First-principles data

Crystal & Symmetry & System & Theory & Result & experimental value \\
\hline
IrO2 & Pa-3 & - & r2SCAN & density 12.78 g/cm³; cohesive energy 5.14 eV/atom; states at Fermi level 0.48 per eV per atom & IrO2 (tetragonal, P42/mnm): density 11.72 g/cm³, cohesive energy 4.6736 eV per atom (0 K) \\
BeGeAs2 & I-42d & - & r2SCAN & density 4.85 g/cm³; energy above competing phases -65 meV/atom; cohesive energy 3.59 eV/atom & - \\
rock-salt SnTe & Fm-3m & no spin & r2SCAN+rVV10 & density 6.46 g/cm³; cohesive energy 3.27 eV/atom; states at Fermi level 0.002 per eV per atom & SnTe (Fm-3m): density 6.48 g/cm³, cohesive energy 568 kJ/mol (heats of formation) \\
ThP & Fm-3m & - & r2SCAN & density 8.65 g/cm³; cohesive energy 6.40 eV/atom; states at Fermi level 0.60 per eV per atom & density 8.81 g/cm³ (cubic), cohesive energy 1270 kJ/mol (heats of formation) \\
Pd3AgBe2 & P4/mmm & - & r2SCAN & density 9.67 g/cm³; energy above competing phases -5 meV/atom; cohesive energy 4.26 eV/atom; states at Fermi level 0.23 per eV per atom & - \\
LiMnTiO4 & P4322 & - & r2SCAN+U & density 3.89 g/cm³; energy above competing phases 25 meV/atom & - \\
ordered Mg0.5Zn0.5O & P3m1 & - & r2SCAN+rVV10 & density 4.31 g/cm³; energy above competing phases 65 meV/atom; cohesive energy 4.58 eV/atom & - \\
La2(CN2)3 & C2/c & - & r2SCAN+rVV10 & density 4.34 g/cm³; energy above competing phases 12 meV/atom; cohesive energy 6.43 eV/atom & - \\
MnTiSe4 & P2/m & - & optB88-vdW & density 5.37 g/cm³; energy above competing phases 20 meV/atom; states at Fermi level 0.31 per eV per atom & - \\
C3H3O3N7 & P-1 & - & r2SCAN+rVV10 & density 1.84 g/cm³; energy above competing phases 579 meV/atom; cohesive energy 4.48 eV/atom & - \\
In5Se8 & F-43m & spin-unpolarized & r2SCAN+rVV10 & density 5.77 g/cm³; cohesive energy 3.27 eV/atom; states at Fermi level 0.87 per eV per atom & - \\
ZrGeO3 & R-3 & - & r2SCAN+rVV10 & density 4.52 g/cm³; energy above competing phases 288 meV/atom; cohesive energy 6.29 eV/atom & - \\